rhombohedral bismuth, -0.75% isotropic strain within the (0001) plane by DFT (PBEsol) → out-of-plane strain ε_⊥ for the (0001) orientation 0.869 %
cubic perovskite yttrium orthoaluminate (Pm-3m) by TPSS → CBM effective mass 0.46 mₑ
ordered ZrPCl0.5Br0.5, two-dimensional structure, in-plane ε_xx = ε_yy = +2% by DFT (r2SCAN) (remark: doubtful) → CBM depth below vacuum 3.93 eV
Pt3SSe7Sn (P3m1), +1.6% isotropic strain within the (0001) plane by PBE+D3(BJ) → computed E_gap 0.00 eV
ReS2Te2Zr (P-6m2), at 2 GPa by rev-vdW-DF2 → near-Fermi-level density of states (DOS, window half-width ≈ 0.2 eV) 0.921 states/eV per atom
ordered Zn0.5Cd0.5WO4 (P2), under uniaxial strain of -1.6% in the [100] direction by DFT (r2SCAN) → mean atomic volume 11.8 Å³/atom
strontium magnesium arsenide (SrMg2As2) (P-3m1) by WC → computed E_gap 1.26 eV
Al7As6P (Imm2), -0.5% isotropic strain within the (001) plane by PET-OMat-S (machine-learned potential) → mean atomic volume 23.0 Å³/atom
intermetallic Rh3Co7 (P3m1), +2% isotropic strain within the (0001) plane by DFT (LDA) → magnetization M 1.20 μB per atom
hafnium molybdenum nitride (HfMoN2) (P-3m1) by DFT (r2SCAN) (remark: doubtful) → near-Fermi-level density of states (DOS, window half-width ≈ 0.2 eV) 0.241 states/eV per atom
ordered Mg0.5Cd0.25Zn0.25O (I4/mmm) by DFT (PBE) → enthalpy of formation -1.85 eV/atom
Cs2Pt3S2Se2 (Fmm2), +3% [100] uniaxial strain, lateral dimensions fixed by DFT (LDA) (remark: doubtful) → CBM effective mass 0.95 mₑ
ordered In0.25Ga0.5Al0.25P (Cm), -2% isotropic strain within the (010) plane by PET-MAD-S 1.6 (machine-learned potential) → mean atomic volume 21.0 Å³/atom
GeN2OSi (Cm) by DFT (LDA) → computed E_gap 3.38 eV
ordered Mg0.5Zn0.5Se (R3m) by RPBE+U → CBM effective mass 0.15 mₑ
ordered TiPtSi0.5Ge0.5 (P-4m2) by DFT (r2SCAN) → enthalpy of formation -1.02 eV/atom